[DFT-r2SCAN] Sc6Cu2O in P21/c, (11-1) surface: surface energy σ = 1.58 J m⁻²
[DFT-r2SCAN] cubic ScNi₂Ga(110) surface in Fm3̄m, #225, without spin polarization: surface energy σ = 1.49 J m⁻²
[DFT-r2SCAN] triclinic Pd₂Cu₁₃(2̄11) surface in P1̄, #2: surface energy σ = 1.52 J m⁻²
[DFT-r2SCAN] monoclinic ordered Zr₀.₇₅Ti₀.₂₅SnO₃(021) surface in Pm, #6 (remark: may be polar): surface energy σ = 1.34 J m⁻²
[DFT-r2SCAN] La4Ge7 in C2221, (100) surface: surface energy σ = 0.76 J m⁻²
[DFT-r2SCAN] hexagonal Ru₇B₃(213̄0) surface in P6₃mc, #186: surface energy σ = 2.84 J m⁻²
[DFT-r2SCAN] tetragonal perovskite SrSnO₃(100) surface: surface energy σ = 1.36 J m⁻²
[r²SCAN+rVV10] orthorhombic YGaS₃(010) surface in Cmcm, #63: surface energy σ = 0.49 J m⁻²
[DFT-r2SCAN] Cu2B2Se3S in C2, (210) surface: surface energy σ = 0.39 J m⁻²
[r²SCAN+rVV10] tetragonal ordered CdTe₀.₂S₀.₈(120) surface in I4̄, #82: surface energy σ = 0.52 J m⁻²
[DFT-r2SCAN] Zr2V3Ru in P63/mmc, (10-10) surface: surface energy σ = 2.25 J m⁻²
[r²SCAN+rVV10] tetragonal LaIr₂Ge₂(104) surface in P4/nmm, #129: surface energy σ = 1.72 J m⁻²
[DFT-r2SCAN] orthorhombic TbPdGe(051) surface in Imm2, #44: surface energy σ = 1.39 J m⁻²
[DFT-r2SCAN] Ni3Ir2 in C2/m, (101) surface: surface energy σ = 2.60 J m⁻²
[DFT-r2SCAN] trigonal KPbIO₆(112̄2) surface in P312, #149: surface energy σ = 0.69 J m⁻²
[DFT-r2SCAN] orthorhombic CaPt₄Si₂(410) surface in Pnma, #62: surface energy σ = 1.18 J m⁻²